Calculated properties

| Compound | Symmetry | Case | measured | Functional | Remark | Result |
|---|---|---|---|---|---|---|
| (100)-oriented La$_2$Pd$_2$Sn surface | P4/mbm | film 7.8 angstroms in thickness | - | SevenNet-l3i5 (machine-learned potential) | - | E$_{surf}$ 0.75 J/m² |
| (10-10)-oriented HgZnO$_2$ surface | R-3m | film 4.6 angstroms in thickness | - | DFT-PBEsol | - | E$_{surf}$ 0.99 J/m² |
| PtPd$_3$Ni$_4$ | I4/mmm | - | - | PET-OMat-S (machine-learned potential) | - | stiffness matrix element C44 105.7 GPa; polycrystalline Poisson's ratio ν (Hill average) 0.331; longitudinal sound velocity v$_l$ (polycrystalline) 4.867 km/s; speed of sound (shear waves, polycrystal) 2.449 km/s; elastic Debye temperature θ$_D$ 345.8 K |
| FeRh2S4 | Fd-3m | - | - | DFT (LDA) | - | formation energy per atom -0.65 eV atom⁻¹ |
| Mn2Fe2Pd3Ni | F222 | - | - | DFT-HSE06 | - | magnetic moment per atom 2.09 μB per atom |
| BaO | P63/mmc | (10-10) surface, 7.8 Å film | bulk BaO (Fm-3m): band gap 3.8 eV | DFT-HSE06 | - | calculated band gap 2.64 eV |
| (100)-oriented Pt$_8$Ni surface | I4/mmm | film 4.1 angstroms in thickness | - | PBEsol+SOC | doubtful | E$_{surf}$ 2.39 J/m² |
| PdAu2 | R-3m | - | - | PET-MAD-S 1.6 (machine-learned potential) | - | formation energy per atom -0.03 eV atom⁻¹ |
| In4Ga3N7 | Cm | Sn substituting for In (site 3 of 4), 1 in 12 | - | DFT-HSE06 | - | calculated maximum gap around the Fermi energy 0.537 eV; calculated occupied-unoccupied gap 0.000 eV |
| (11-20)-oriented LaAuAsH surface | P3m1 | film 10.8 angstroms in thickness | - | sX-LDA | - | calculated direct band gap 0.803 eV |
| SrMgGaGe$_2$ | I-4m2 | - | - | PET-MAD-S 1.6 (machine-learned potential) | - | formation energy per atom -0.46 eV atom⁻¹ |
| (10-10)-oriented Mg$_3$Ir$_2$RhIn$_3$ surface | P-62m | film 19.9 angstroms in thickness | - | DFT-r2SCAN | - | E$_{surf}$ 1.36 J/m² |
| CsInBiH | P3m1 | - | - | DFT-PBEsol | - | formation energy per atom -0.25 eV atom⁻¹ |
| M'-type lutetium orthotantalate | - | substitutional Cr impurity at the Lu site, substituted fraction x = 1/4 | - | PBEsol+DMFT | - | largest paramagnetic-state d-shell local moment at long times 2.946 μB; largest instantaneous d-shell magnetic moment 3.079 μB |
| beta′-MoO3 | P21/c | Ge substituting for Mo (site 2 of 2), 1 in 8 | - | DFT (LDA) | doubtful: it includes the strain energy of another functional's geometry | substitution energy E$_{sub}$ 6.53 eV |
| (110)-oriented In$_2$GaSb$_3$ surface | C2/m | film 8.6 angstroms in thickness | - | HISS | - | WF 4.58 eV |
| AgMnO$_2$ | C2/m | - | - | optB88-vdW | not the ground state; doubtful: the moment doesn't fit the electron count, so bands are partly filled on this k-mesh | maximum local spin moment 3.626 μB |
| Y$_6$IrO$_{12}$ | R-3 | neutral O self-interstitial, 38-site supercell | - | DFT-HSE06 | - | calculated maximum gap around the Fermi energy 2.728 eV; calculated occupied-unoccupied gap 1.906 eV; total magnetization of the cell 6 μB; maximum local spin moment 1.482 μB |
| (100)-oriented Ba$_8$Ca surface | I4/mmm | film 19.1 angstroms in thickness | - | r2SCAN+rVV10 | - | mean density of states in a window of roughly ±0.2 eV centred on E$_F$ 1.715 states/eV per atom |
| Nb$_4$AuSiC$_2$ | P-6m2 | neutral Si-site vacancy, 32-site supercell | - | DFT-r2SCAN | - | mean density of states in a window of roughly ±0.4 eV centred on E$_F$ 0.465 states/eV per atom |
| Zr$_6$RuIn | R-3 | - | - | DFT-r2SCAN | - | formation energy per atom -0.26 eV atom⁻¹ |
| Hf4Ti2Al3C3 | C2/c | neutral C vacancy (site 1 of 2), 24-atom cell, from the pure elements | - | DFT (LDA) | doubtful: it includes the strain energy of another functional's geometry | formation energy 3.47 eV |
| Ta$_3$MoN$_2$ | P3m1 | substitutional S impurity at the N site (next to 6 Ta), substituted fraction x = 1/8 | - | DFT-r2SCAN | - | mean density of states in a window of roughly ±0.4 eV centred on E$_F$ 0.541 states/eV per atom |
| Ga$_2$AlInP$_3$As | Cm | - | - | HSEsol | - | ΔH$_{mix}$ relative to Ga$_2$Al$_2$P$_3$As (Cmm2) and Ga$_2$In$_2$P$_3$As (Cmm2) 5.116 meV/atom |
| (0 1 0)-oriented Ga2SSeTe surface | Cc | 10.3 Å slab | - | sX-LDA | - | calculated band gap 1.37 eV |
| ZrVSb | I4/mmm | - | - | DFT-r2SCAN | - | lattice parameter along the a axis 4.028 angstrom; length of lattice vector c 14.43 angstrom; calculated density 7.488 g/cm³; average nearest-neighbor distance 2.801 angstrom; minimum distance between any two atoms 2.756 angstrom |
| K$_2$SrNiN$_6$O$_{12}$ | Fm-3 | neutral N-site vacancy, 44-site supercell | - | DD-RSH-CAM | - | calculated maximum gap around the Fermi energy 5.879 eV; calculated occupied-unoccupied gap 5.879 eV; total magnetization of the cell 5 μB; maximum local spin moment 1.765 μB |
| (110)-oriented Ta$_4$Nb$_2$C$_5$ surface | C2/m | film 13.5 angstroms in thickness | - | BEEF-vdW | - | mean density of states in a window of roughly ±0.2 eV centred on E$_F$ 0.427 states/eV per atom |
| La$_2$Zn$_6$SiGe | Amm2 | - | - | r2SCAN+SOC | - | volume per atom 19.0 Å^3/atom |
| Cu$_2$Ga$_2$S$_3$Te | C2 | substitutional As impurity at the S site (site 1 of 2), substituted fraction x = 1/12 | - | vdW-DF2 | - | calculated occupied-unoccupied gap 0.000 eV |
| Hf4SiC2 | P21/m | - | - | DFT-r2SCAN | - | mean density of states in a window of roughly ±0.4 eV centred on E$_F$ 0.365 states/eV per atom |
| AuAg2S2 | I4/mmm | - | - | r2SCAN+SOC | doubtful: it includes the strain energy of another functional's geometry | formation energy per atom -0.11 eV atom⁻¹ |